DFT results

Task: estimate the r2SCAN+rVV10 result for the reaction OH* + phenol → OPh* + H2O (surface group's replacement) on OH-terminated anatase TiO2(001) with 4.7 terminal OH groups per nm² (slab model with a 1.28 nm² lateral cell) (remark: not checked against measurements).
Answer: ΔE_ads before reaction (negative if bound) -0.90 eV, overall reaction energy, from separated reactants to separated products -0.24 eV, energy of the adsorbed products relative to the separated reactants, before desorption -0.63 eV and E_des of the gaseous product 0.39 eV

Q: What does r²SCAN give for a Sr-on-La substitution next to a Hf-on-La substitution in hexagonal lanthanum sesquioxide [P-3m1] (most favourable atomic arrangement for each defect charge) (remark: the supercell may bias an open shell's anisotropy; unreliable, as a carrier is only weakly bound; not checked against measurements)?
A: The lowest principal value of the elastic dipole tensor for q = -1, EF = E_VBM (positive = expansive) is -1.6 eV, the second-largest principal value of the elastic dipole tensor Pij at q = -1 with the Fermi level at the valence band edge (positive sign for expansion) is -0.6 eV and the P_max(q = -1, EF = E_VBM), largest eigenvalue of the elastic dipole tensor (positive = expansion) is 2.3 eV.

Q: What does rev-vdW-DF2 give for Si-terminated tetragonal MoSi2(112) with 4.8 H per nm² preadsorbed plus a further adsorbed H atom (slab area 1.65 × 10⁻¹⁴ cm² per cell) (remark: this method missed its lab check on clean surfaces; the clean surface's cell may differ in width)?
A: The adsorption energy difference from the bare surface (positive if weaker) is 0.25 eV.

Q: What does HSE06 at r2SCAN's lattice give for a F-on-As substitution in gallium monoarsenide (charge 0, C2v symmetry, atom: the defect's F, with 2 Ga as neighbours)?
A: The highest local vibrational mode (LVM) frequency with only this atom allowed to move (64-site supercell, single-k-point sampling) is 244 cm-1.

Q: What does HSE06 on r2SCAN geometries give for β-Ga2O3 (C2/m) with P on 4.17% of the Ga sites (1.6×10²¹ cm⁻³) (periodic array of neutral dopants, site beside 4 O, at the undoped r2SCAN lattice, site symmetry m, no spin-orbit coupling) (remark: not checked against measurements; another form is close in energy, and other methods may prefer it)?
A: The CB velocity ratio (doped/undoped, corrected for zone folding, at the EF expected for 1 e⁻ per dopant) is 0.95, the spectral weight retained by the unfolded CB at the energy that one electron per dopant would fill it to is 79 %, the phosphorus admixture in the conduction band at the level reached if each dopant gave one electron is 2.6 % and the replaced-atom character of the undoped conduction band at the energy corresponding to a filling of one electron per dopant is 2.0 %.

Q: What does r²SCAN give for one F atom captured by the Al monovacancy in Ni2Al3 [P-3m1] (most stable inequivalent Al site, 2 Al neighbours around F, a single Ni moved off its own site onto an Al site, including the vacancy formation energy, F supplied by HF with H2 as by-product, Al removed to elemental Al) (remark: not checked against measurements)?
A: The solution energy without ZPE correction is 2.68 eV and the E_sol (with ZPE) is 2.62 eV.

Q: What does r2SCAN-D4//ωB97X-D3(BJ) give for the gas-phase ligand exchange MoHCl4 + BH3 → MoH2Cl3 + BH2Cl (remark: not checked against measurements)?
A: The enthalpy change of the reaction at 298 K is -36.9 kJ mol⁻¹.

Q: What does r2SCAN+rVV10 give for the reaction Cu* + PMe3(g) → Cu(PMe3)* at a top Cu atom (originally bonded to 3 I) on CuI(110) (1.52 nm² cell) (remark: not checked against measurements; includes a rearrangement of the surface)?
A: The reaction energy for uptake of the ligand is -1.42 eV.